At the r²SCAN+rVV10 level, the etch step (*O)3Sn(OH) + HF(g) + H2O(g) → (*O)3SnF + H2O(g) + H2O(g) (HF replacing OH, with H2O as the proton's relay; Sn in place of the reacting Si atom) on α-cristobalite SiO₂(101) slab terminated by 4.9 single Si–OH groups per nm² of surface (1.63 nm² supercell) shows a change in outward dipole moment per cell after the reaction step and removal of any gaseous product, relative to the surface before the step of -0.02 e Å.
According to r²SCAN+rVV10, the etch step (*Si)3Si(CH3) + HF(g) + HF(g) → (*Si)2SiF(CH3) + *SiH + HF(g) (HF breaking the Si-Si back bond, with a second HF as the proton's relay) on CH₃-terminated Si(111) (one CH₃ per top-layer Si) (1.15 nm² supercell) has a change in outward dipole moment per cell after the reaction step and removal of any gaseous product, relative to the surface before the step of -0.07 e Å.